Simulation summary

KO16ReSn11Sr3 [P1] | r²SCAN | calculated band gap 1.4 eV